Computed values

When interstitial Fe in HfZrO4 (space group P-1) (an ordered alloy) is calculated with r²SCAN with HSE06 band edges (remark: a lower state may be missing; such peaks were too low in GaN), the emission peak if radiative (hole capture at charge +1) is 1.69 eV.
When As(Mo) in 2H-MoSe2 is calculated with r²SCAN+rVV10 with HSE06 band edges (remark: such peaks were too low in GaN; this method missed its lab check on levels), the emission peak if radiative (electron capture at charge 0) is 0.76 eV.
We ran r²SCAN with HSE06 band edges on Cr(Cd) in zinc-blende CdS (space group F-43m) (remark: such peaks were too low in GaN; this method missed its lab check on levels) and found that its emission peak if radiative (hole capture at charge 0) is 0.81 eV.
When H on O's site in Cu2O (space group Pn-3m) is calculated with r²SCAN with HSE06 band edges (remark: such peaks were too low in GaN; this method missed its lab check on levels), the emission peak if radiative (hole capture at charge 0) is 0.97 eV.
We ran r²SCAN with HSE06 band edges on Mo(Si) in 4H-SiC (2a site, CN = 4 (C), d_avg = 1.88 Å) (remark: such peaks were too low in GaN) and found that its emission peak if radiative (electron capture at charge +1) is 1.47 eV.
We ran r²SCAN+rVV10 with HSE06 band edges on Si(i) in 3R-MoS2 (remark: a lower state may be missing; such peaks were too low in GaN) and found that its emission peak if radiative (hole capture at charge 0) is 0.58 eV.
When interstitial Cl in ScAl7N8 (space group Cm) (an ordered alloy) is calculated with r²SCAN with HSE06 band edges (remark: a lower state may be missing; not converged with the cell's size; such peaks were too low in GaN), the emission peak if radiative (hole capture at charge -1) is 2.11 eV.
When Sn(Nb) in ferroelectric NbLiO3 (space group R3c) is calculated with r²SCAN with HSE06 band edges + a polaron self-interaction correction (remark: such peaks were too low in GaN; this method missed its lab check on levels), the emission peak if radiative (electron capture at charge 0) is 2.52 eV.
When As on N's site in beta-Si3N4 (space group P63/m) (on the 6h site with 3 Si neighbours at a mean 1.74 Å) is calculated with r²SCAN with HSE06 band edges (remark: such peaks were too low in GaN), the emission peak if radiative (electron capture at charge +2) is 3.55 eV.
We ran r²SCAN with HSE06 band edges + a polaron self-interaction correction on Ba(Zn) in rhombohedral GaInZnO4 (space group R3m) (remark: such peaks were too low in GaN) and found that its emission peak if radiative (electron capture at charge +1) is 1.77 eV.
We ran r²SCAN with HSE06 band edges on Ni(In) in cubic In2O3 (8a site, CN = 6 (O), d_avg = 2.18 Å) (remark: such peaks were too low in GaN; this method missed its lab check on levels) and found that its emission peak if radiative (hole capture at charge 0) is 0.98 eV.
When W(Ta) in orthorhombic Ta3N5 (space group Cmcm) (8f position, CN = 6 (N), average neighbour distance 2.09 Å) is calculated with r²SCAN with HSE06 band edges (remark: such peaks were too low in GaN), the emission peak if radiative (hole capture at charge 0) is 1.81 eV.
We ran r²SCAN with HSE06 band edges on interstitial Mg in ferroelectric LiTaO3 (space group R3c) (remark: a lower state may be missing; the guest may have taken a host atom's site; such peaks were too low in GaN) and found that its emission peak if radiative (hole capture at charge +1) is 4.11 eV.
When Ir(Al) in CuAu-I Ga0.5Al0.5As (atomically ordered alloy) is calculated with r²SCAN with HSE06 band edges (remark: a lower state may be missing; such peaks were too low in GaN), the emission peak if radiative (electron capture at charge +1) is 0.87 eV.
When As(i) in rutile GeO2 (space group P4_2/mnm) is calculated with r²SCAN with HSE06 band edges (remark: a lower state may be missing; such peaks were too low in GaN), the emission peak if radiative (hole capture at charge +1) is 1.59 eV.
We ran r²SCAN with HSE06 band edges + a polaron self-interaction correction on Er on In's site in InAl7N8 (space group Cm) (an ordered alloy) (remark: such peaks were too low in GaN) and found that its emission peak if radiative (electron capture at charge +1) is 3.36 eV.